SeMoO6 (space group #123) / LDA / mean atomic volume 13 A^3/atom